Computed values

CdGaON (space group Pca21), point defect V_Ga by r²SCAN with HSE06 band edges -> (3+/+) transition level above the valence band 1.07 eV, (3+/+) transition level below the conduction band 0.58 eV, (+/0) donor level above the valence band 1.63 eV, (+/0) donor level below the conduction band 0.02 eV
La2Cu2O2TeS (space group P4mm), point defect V_Te by r²SCAN with HSE06 band edges -> (2+/0) transition level above the valence band 0.43 eV, (2+/0) transition level below the conduction band 1.87 eV
KBi2CuS4 (space group Cmc21), point defect Sn_Bi, 4a site at (0, 0.35, 0.21) by HSE06 -> (+/-) transition level above the valence band 0.64 eV, (+/-) transition level below the conduction band 0.86 eV
Si-I, B_Si-Mn_i pair by HSE06 -> (+/0) donor level above the valence band 0.78 eV, (+/0) donor level below the conduction band 0.36 eV
scheelite-type BaWO4, point defect F_O by HSE06 -> (+/0) donor level above the valence band 4.23 eV, (+/0) donor level below the conduction band 2.09 eV, (0/-) acceptor level above the valence band 5.08 eV, (0/-) acceptor level below the conduction band 1.24 eV
ordered Hf0.5Zr0.5O2 (space group Pc), Ta_Hf-V_Hf pair, ordered alloy by HSE06 (remark: Ta_Hf–v_Hf(-4) may not be converged; Ta_Hf–v_Hf(-5) may not be converged) -> (4-/5-) transition level above the valence band 5.44 eV, (4-/5-) transition level below the conduction band 0.15 eV
wurtzite AlN (space group P63mc), S on N's site next to Sc on Al's site by HSE06 (remark: at or just beyond a band edge in HSE06) -> (0/-) acceptor level above the valence band 5.70 eV, (0/-) acceptor level below the conduction band -0.10 eV
h-BN (space group P63/mmc), H_i-H_i pair by PBE0 -> (0/2-) transition level above the valence band 5.26 eV
As2Se2S (space group C2/m), point defect V_As, on the 4i (0.11, 0, 0.42) site by HSE06 (remark: further charges may be stable) -> (+/3-) transition level above the valence band 0.59 eV, (+/3-) transition level below the conduction band 0.52 eV
Lu5GaS9 (space group P-1), point defect V_Ga by HSE06 -> (-/3-) transition level above the valence band 1.96 eV, (-/3-) transition level below the conduction band 0.80 eV
Cu10Te4S13 (space group Cm), point defect Nb_Te, 2a site at (0.7, 0, 0.47) by r²SCAN with HSE06 band edges (remark: further charges may be stable) -> (+/0) donor level above the valence band 1.11 eV, (+/0) donor level below the conduction band 0.14 eV
HfTi3O8 (space group P-1), interstitial O by HSE06 -> (2+/+) double donor level above the valence band 0.77 eV, (2+/+) double donor level below the conduction band 3.29 eV, (+/0) donor level above the valence band 1.17 eV, (+/0) donor level below the conduction band 2.89 eV, (0/2-) transition level above the valence band 2.29 eV, (0/2-) transition level below the conduction band 1.77 eV
Lu4Zr3O12 (space group P1), point defect Cl_O, 1a site at (0.47, 0.63, 0.18) by HSE06 (remark: further charges may be stable) -> (+/-) transition level above the valence band 4.92 eV, (+/-) transition level below the conduction band 1.03 eV
orthorhombic BaGeO3, point defect Al_Ge by HSE06 -> (+/0) donor level above the valence band 1.15 eV, (+/0) donor level below the conduction band 4.33 eV, (0/-) acceptor level above the valence band 1.58 eV, (0/-) acceptor level below the conduction band 3.91 eV
monoclinic ZrO2, point defect Ti_Zr by HSE06 (remark: the host may rearrange around Ti_Zr(+2)) -> (2+/+) double donor level above the valence band 0.23 eV, (2+/+) double donor level below the conduction band 4.98 eV
perovskite BaZrS3, point defect Zr_Ba by r²SCAN+rVV10 with HSE06 band edges (remark: further charges may be stable) -> (2+/+) double donor level above the valence band 1.80 eV, (2+/+) double donor level below the conduction band 0.00 eV, (+/0) donor level above the valence band 1.81 eV, (+/0) donor level below the conduction band 0.00 eV
Cu2ScGaO4 (space group P-3m1), point defect Co_Sc by HSE06 -> (0/-) acceptor level above the valence band 0.82 eV, (0/-) acceptor level below the conduction band 1.70 eV
BaAlNbO5 (space group C2/c), point defect V_O, on the 8f position with (x, y, z) = (0.2, 0.43, 0.9) by DD-RSH-CAM (remark: further charges may be stable) -> (2+/+) double donor level above the valence band 4.75 eV, (2+/+) double donor level below the conduction band 1.12 eV
beta-Ga2O3, Ca_Ga-V_Ga pair by HSE06 (remark: Ca_Ga–v_Ga(0) can rearrange into a lower defect; Ca_Ga–v_Ga can rearrange into a lower defect) -> (0/-) acceptor level above the valence band 1.67 eV, (0/-) acceptor level below the conduction band 2.52 eV
ZnGaAsS (space group R3m), F on S's site by HSE06 -> (+/-) transition level above the valence band 1.22 eV, (+/-) transition level below the conduction band 0.70 eV
Y3CuGeSe7 (space group P63), Cu on Y's site by HSE06 (remark: further charges may be stable) -> (0/-) acceptor level above the valence band 0.13 eV, (0/-) acceptor level below the conduction band 1.93 eV, (-/2-) double acceptor level above the valence band 0.97 eV, (-/2-) double acceptor level below the conduction band 1.10 eV
antifluorite K2PtCl6, point defect V_Cl by HSE06 -> (+/0) donor level above the valence band 1.09 eV, (+/0) donor level below the conduction band 1.98 eV, (0/-) acceptor level above the valence band 2.88 eV, (0/-) acceptor level below the conduction band 0.19 eV
CdIn4As4S (space group R3m), point defect Sn_In, 3a site at (0, 0, 0.6) by r²SCAN+rVV10 with HSE06 band edges (remark: Its formation energy is below zero at every Fermi level, so either the crystal takes up this defect in bulk, or a competing phase that would limit it isn't listed) -> (+/0) donor level above the valence band 0.47 eV, (+/0) donor level below the conduction band 0.00 eV
Ga4AlSb5 (space group R3m), Al vacancy by r²SCAN+rVV10 with HSE06 band edges -> (2-/3-) triple acceptor level above the valence band 0.56 eV, (2-/3-) triple acceptor level below the conduction band 0.41 eV